{"formula": "NbW3S7Se", "sg": "P3m1", "case": "+1.5% biaxial strain in the (0001) plane, other dimensions held", "xc": "rev-vdW-DF2", "density of states within about 0.4 eV of the Fermi level [states/eV per atom]": 0.215, "energy relative to the unstrained cell [meV/atom]": 6.315, "mean in-plane stress, positive in tension [GPa]": 3.817}
{"formula": "triclinic Ti2VTe4", "sg": "P-1, no. 2", "case": "under biaxial strain of +2.4% in the (001) plane", "xc": "r2SCAN meta-GGA", "density of states within about 0.4 eV of the Fermi level [states/eV per atom]": 0.432, "spin polarisation near the Fermi level [%]": 78.61, "largest spin moment on one atom [μB]": 2.539}
{"formula": "rhombohedral In6GaAs7", "sg": "R3, no. 146", "xc": "HISS", "calculated smallest direct gap [eV]": 0.919, "hole mass (harmonic mean over directions) [m_e]": 0.111}
{"formula": "Cu3Au-type TiPt3", "case": "+0.5% [001] uniaxial strain", "xc": "DFT-LDA", "calculated band gap [eV]": 0.00}
{"formula": "trigonal Sn2Si5C", "sg": "P3m1, no. 156", "xc": "HSE06 hybrid DFT", "density of states within about 0.2 eV of the Fermi level [states/eV per atom]": 0.153}
{"formula": "Au4AgSb", "sg": "Cmmm", "xc": "DFT (PBEsol)", "remark": "without LO-TO splitting", "top optical phonon [cm-1]": 147}
{"formula": "Ti4InAs3", "sg": "P63/mmc", "xc": "r2SCAN meta-GGA", "elastic constant C33 [GPa]": 164.3, "elastic constant C44 [GPa]": 89.20, "Poisson's ratio (Hill average)": 0.267, "longitudinal speed of sound in a polycrystal [km/s]": 5.598, "transverse speed of sound in a polycrystal [km/s]": 3.156, "elastic Debye temperature [K]": 396.2}
{"formula": "tetragonal ordered InP0.8Sb0.2", "sg": "I-4m2, no. 119", "case": "+1.5% strain along the [001] axis, no transverse cell relaxation", "xc": "r2SCAN meta-GGA", "calculated band gap [eV]": 0.31}
{"formula": "Nb7Ni6 mu phase", "case": "under an applied pressure of 20 GPa", "xc": "r2SCAN-L", "density of states within about 0.4 eV of the Fermi level [states/eV per atom]": 0.942}
{"formula": "tetragonal Nb3Si2", "sg": "P4/mbm, no. 127", "xc": "MN15-L", "density of states within about 0.2 eV of the Fermi level [states/eV per atom]": 0.648}
{"formula": "orthorhombic ordered Hf0.75Zr0.25O2", "sg": "Amm2, no. 38", "case": "under biaxial strain of +2% in the (001) plane", "xc": "DFT (PBEsol)", "calculated smallest direct gap [eV]": 4.037}
{"formula": "hexagonal LaCo", "sg": "P6_3/mmc, no. 194", "case": "under biaxial strain of +1% in the (0001) plane", "xc": "MACE-MPA-0 (machine-learned potential)", "energy relative to the unstrained cell [meV/atom]": 1.679, "mean in-plane stress, positive in tension [GPa]": 1.208}
{"formula": "cubic Sc2Pt6B", "sg": "Fm-3m, no. 225", "xc": "MACE-MPA-0 (machine-learned potential)", "remark": "doubtful: the cell is unstable against strain in DFT", "shear modulus (Hill average) [GPa]": 48.47, "Young's modulus (Hill average) [GPa]": 134.9, "elastic constant C11 [GPa]": 293.5, "elastic constant C12 [GPa]": 164.2, "elastic constant C44 [GPa]": 39.93, "Poisson's ratio (Hill average)": 0.392}
{"formula": "tetragonal Cu2MnCl4", "sg": "I-4, no. 82", "xc": "PET-OMat-S (machine-learned potential)", "remark": "without LO-TO splitting", "top optical phonon [cm-1]": 268}
{"formula": "monoclinic GaBN2", "sg": "C2/m, no. 12", "xc": "r2SCAN+rVV10", "mean distance from the Ga site to its 3 nearest neighbours [Å]": 1.805}
{"formula": "tetragonal VCu", "sg": "P4/mmm, no. 123", "xc": "DFT-LDA", "volume [Å³/atom]": 11.7}
{"formula": "tetragonal Ti4RuFe3", "sg": "I4/mmm, no. 139", "case": "biaxially strained by -2.25% in the (001) plane, cell otherwise fixed", "xc": "DFT (PBEsol)", "density of states within about 0.4 eV of the Fermi level [states/eV per atom]": 0.449, "energy relative to the unstrained cell [meV/atom]": 24.04, "mean in-plane stress, positive in tension [GPa]": -13.13}
{"formula": "Sc3Cd2In", "sg": "P4/mmm", "case": "+2.4% biaxial strain in the (100) plane", "xc": "r2SCAN meta-GGA", "calculated band gap [eV]": 0.00}
{"formula": "tetragonal Zr5Te4", "sg": "I4/m, no. 87", "case": "+3% strain along the [100] axis, no transverse cell relaxation", "xc": "DFT (PBEsol)", "density of states within about 0.2 eV of the Fermi level [states/eV per atom]": 0.632, "energy relative to the unstrained cell [meV/atom]": 7.588, "uniaxial stress, positive in tension [GPa]": 3.183}
{"formula": "tetragonal BaCa2GaO4F", "sg": "I4/mcm, no. 140", "xc": "HSE06+BSE", "refractive index at 589 nm with excitons": 1.952}
{"formula": "C22H12Se4", "sg": "P-1", "xc": "r2SCAN+D3(BJ)", "volume [Å³/atom]": 11.4}
{"formula": "orthorhombic ordered W0.5Mo0.5S2", "sg": "Amm2, no. 38", "xc": "r2SCAN+rVV10", "lattice constant a [Å]": 3.182, "lattice constant b [Å]": 12.62, "lattice constant c [Å]": 5.492, "density [g/cm³]": 6.143, "mean distance to the nearest neighbour [Å]": 2.403}
{"formula": "trigonal TiSnS2Se2", "sg": "P-3m1, no. 164", "xc": "PET-OMat-S+D3(BJ) (machine-learned potential)", "volume [Å³/atom]": 22.0}
{"formula": "cubic Hf7AlN2", "sg": "Fm-3m, no. 225", "xc": "DFT-LDA", "density of states within about 0.2 eV of the Fermi level [states/eV per atom]": 0.792, "shear modulus (Hill average) [GPa]": 81.87, "Young's modulus (Hill average) [GPa]": 212.5, "elastic constant C11 [GPa]": 292.2, "elastic constant C12 [GPa]": 116.5, "elastic constant C44 [GPa]": 78.12}
{"formula": "tetragonal Al2GeSe", "sg": "I-42d, no. 122", "xc": "optB88-vdW", "hole mass (harmonic mean over directions) [m_e]": 0.563}
{"formula": "hexagonal CaLaPt2Ni6B2", "sg": "P6/mmm, no. 191", "case": "under biaxial strain of +1% in the (0001) plane", "xc": "DFT (PBEsol)", "calculated band gap [eV]": 0.00}
{"formula": "rhombohedral GaB4Sb3P2", "sg": "R3m, no. 160", "xc": "mTASK", "calculated band gap [eV]": 0.00}
{"formula": "orthorhombic Ag2InBi3", "sg": "Amm2, no. 38", "case": "under biaxial strain of +1.5% in the (001) plane", "xc": "r2SCAN meta-GGA", "density of states within about 0.2 eV of the Fermi level [states/eV per atom]": 0.400}
{"formula": "cubic YScZnIn", "sg": "F-43m, no. 216", "xc": "r2SCAN meta-GGA", "calculated band gap [eV]": 0.00}
{"formula": "monoclinic CAsF5N2OSe2", "sg": "P2_1/c, no. 14", "case": "keeping the CAsF5N2OS2 lattice", "xc": "rVV10", "remark": "doubtful", "hole mass (harmonic mean over directions) [m_e]": 4.385}
{"formula": "trigonal W2MoO6", "sg": "P-31m, no. 162", "xc": "revTPSS", "calculated band gap [eV]": 0.00}
{"formula": "4H-GeC", "case": "-3% [0001] uniaxial strain", "xc": "r2SCAN meta-GGA", "remark": "without LO-TO splitting", "top optical phonon [cm-1]": 829}